DFT results

We ran r2SCAN + spin-orbit coupling on hole-type charge carriers in MgSnTeO<sub>6</sub> in No. 150 (remark: The holes are so heavy that they may hop rather than move in bands, which the calculation assumes) and found that its highest power factor over relaxation time (300 K) is 14 ×10¹⁰ W/(m K² s), its highest power factor over relaxation time (600 K) is 13 ×10¹⁰ W/(m K² s) and its highest power factor over relaxation time (900 K) is 13 ×10¹⁰ W/(m K² s).

We ran r2SCAN + spin-orbit coupling on electrons in LiAl(PO4)(OH) in P-1 and found that its highest power factor over relaxation time (300 K) is 3.0 ×10¹⁰ W/(m K² s), its highest power factor over relaxation time (600 K) is 8.3 ×10¹⁰ W/(m K² s) and its highest power factor over relaxation time (900 K) is 15 ×10¹⁰ W/(m K² s).

We ran r2SCAN + spin-orbit coupling on hole-type charge carriers in AgCd<sub>2</sub>AlTe<sub>4</sub> in No. 121 and found that its highest power factor over relaxation time (300 K) is 6.5 ×10¹⁰ W/(m K² s), its highest power factor over relaxation time (600 K) is 19 ×10¹⁰ W/(m K² s) and its highest power factor over relaxation time (900 K) is 32 ×10¹⁰ W/(m K² s).

When electron carriers in BaSrZn<sub>2</sub>O<sub>2</sub>Te<sub>2</sub> in No. 156 is calculated with HSE06 + spin-orbit coupling, the highest power factor over relaxation time (with a coefficient of at least 100 microvolt per K, 300 K) is 1.9 ×10¹⁰ W/(m K² s) and the highest power factor over relaxation time (with a coefficient of at least 100 microvolt per K, 600 K) is 48 ×10¹⁰ W/(m K² s).